optB88-vdW predicts that CrSi (P213) has a net spin moment of 0.14 μ_B/atom. rev-vdW-DF2 gives half-Heusler GdPdBi (remark: in its own antiferromagnetic order) a net spin moment of 0.00 μ_B/atom. AM05 predicts that 2-MnP4 (P-1) has a net spin moment of 0.00 μ_B/atom. r2SCAN+D4 predicts that CuAl2-type dimanganese boride has a net spin moment of 0.02 μ_B/atom. RPBE gives cementite (triiron carbide) a net spin moment of 1.46 μ_B/atom. As measured, it has a saturation moment per atom of 1.2 μB (cementite, 291 K, average per Fe atom at 18 C). LDA predicts that double perovskite cesium sodium iron chloride (remark: in its own antiferromagnetic order) has a net spin moment of 0.00 μ_B/atom. LDA gives CsCl-type TiCo a net spin moment of 0.00 μ_B/atom. BEEF-vdW gives BaMnO3 (P63mc) (remark: in its own antiferromagnetic order) a net spin moment of 0.00 μ_B/atom. AM05 gives Fe4O5 (#63) (remark: in its own antiferromagnetic order) a net spin moment of 0.00 μ_B/atom. r2SCAN0 predicts that europium iron garnet (EuIG) has a net spin moment of 0.65 μ_B/atom. In experiments on it, the saturation moment per atom is 0.139 μB (garnet). rVV10 predicts that LuCo3 (#166) has a net spin moment of 0.91 μ_B/atom. AM05 gives Heusler Ni2TiGa (Fm-3m) a net spin moment of 0.00 μ_B/atom. PBE predicts that rock-salt nickel monoxide (remark: in its own antiferromagnetic order) has a net spin moment of 0.00 μ_B/atom. r²SCAN predicts that barium gadolinium niobate (Ba2GdNbO6) (#87) has a net spin moment of 0.70 μ_B/atom. r2SCANh predicts that fcc Ir (Fm-3m) has a net spin moment of 0.00 μ_B/atom. PBEsol gives NaV2O5 (#59) (remark: in its own antiferromagnetic order) a net spin moment of 0.00 μ_B/atom. HSE06+D3 gives pyrophanite (MnTiO3) (R-3) (remark: D3 may have made this false; in its own antiferromagnetic order) a net spin moment of 0.00 μ_B/atom. r2SCAN+rVV10 predicts that PrFe4P12 (#204) (remark: 4f moments left out) has a net spin moment of 0.00 μ_B/atom. BLYP gives andradite (Ca3Fe2Si3O12) (remark: in its own antiferromagnetic order) a net spin moment of 0.00 μ_B/atom. HSEsol gives inverse spinel cobalt ferrite (#74) a net spin moment of 0.43 μ_B/atom. Experiment gives CoFe2O4 (spinel, Fd-3m) a saturation moment per atom of 0.529 μB. PBE gives CeCo3B2 (#191) a net spin moment of 0.00 μ_B/atom. vdW-DF2 gives K2EuSiSe5 (#14) (remark: in its own antiferromagnetic order) a net spin moment of 0.00 μ_B/atom. optB86b-vdW gives Y5Pb3 (P63/mcm) a net spin moment of 0.00 μ_B/atom. PBE+U predicts that Mn2ZnAs2 (#164) (remark: in its own antiferromagnetic order) has a net spin moment of 0.00 μ_B/atom.